{"formula": "Ag2HfBr2Cl4", "sg": "C2/m", "xc": "r²SCAN+D3(BJ)", "volume per atom [Å³/atom]": 26.6}
{"formula": "hexagonal Al2 Au3 Ca1", "sg": "#191", "xc": "HSE06", "volume per atom [Å³/atom]": 19.6}
{"formula": "TiMoS3Se", "sg": "P3m1", "xc": "rVV10", "compression modulus [GPa]": 51}
{"formula": "tetragonal Al1 Ti2 Zr3", "sg": "#123", "xc": "EAM (force field)", "volume per atom [Å³/atom]": 20.5}
{"formula": "tetragonal Cr1 W4", "sg": "#87", "xc": "SevenNet-l3i5 (machine-learned potential)", "remark": "without LO-TO splitting", "highest optical phonon frequency at Γ [cm⁻¹]": 230}
{"formula": "tetragonal Ca1 Ir1 Sn1", "sg": "#129", "case": "at 3 GPa", "xc": "r2SCAN", "electronic density of states near the Fermi level (within about 0.2 eV) [states/eV per atom]": 0.441}
{"formula": "rhombohedral Cs1 Sb1 Te2", "sg": "#166", "xc": "r2SCAN", "ρ_calc [g/cm3]": 5.304, "average nearest-neighbor distance [Å]": 3.294, "unit cell dimension a [Å]": 4.533, "c-axis lattice parameter [Å]": 26.90, "average nearest-neighbor distance at the 6-coordinate Cs site [Å]": 3.827}
{"formula": "tetragonal Ga1 Ta8", "sg": "#139", "xc": "r²SCAN+SOC", "electronic density of states near the Fermi level (within about 0.2 eV) [states/eV per atom]": 0.898}